DFT results

LDA (VWN) predicts that Si3Ti2V (space group Amm2) (+1% biaxial strain in the (010) plane, other dimensions held) has a calculated band gap of 0.00 eV.
r2SCAN+D3(BJ) predicts that F2O6P2Si (space group P-3) (+0.75% biaxial strain in the (0001) plane) has an energy relative to the unstrained cell of 0.367 meV/atom and a mean in-plane stress, positive in tension of 1.057 GPa.
r2SCAN gives Pd2PtSc4Zn (space group R-3m) an elastic constant C33 of 177.3 GPa, an elastic constant C44 of 29.59 GPa, a Poisson's ratio (Hill average) of 0.363, a longitudinal speed of sound in a polycrystal of 4.632 km/s, a transverse speed of sound in a polycrystal of 2.149 km/s and an elastic Debye temperature of 275.1 K.
PBEsol gives Au2Cd2La (space group I4/mmm) (on the lattice of LaAu2Zn2) a calculated band gap of 0.00 eV.
r2SCANh predicts that LaOSi (space group R-3m) has a volume of 20.1 Å³/atom.
r2SCAN gives Ba2CoLaO6 (space group Fm-3m) (+2% biaxial strain in the (001) plane) a net magnetic moment of 0.20 μB/atom.
PET-OMat-S (machine-learned potential) gives MoSiZr (space group I4/mmm) a shear modulus (Hill average) of 70.33 GPa, a Young's modulus (Hill average) of 185.7 GPa, an elastic constant C11 of 227.1 GPa, an elastic constant C12 of 189.0 GPa, an elastic constant C13 of 97.58 GPa and an elastic constant C33 of 324.1 GPa.
vdW-DF-cx gives C4H10N2S4 (space group P21/c) a volume of 11.9 Å³/atom.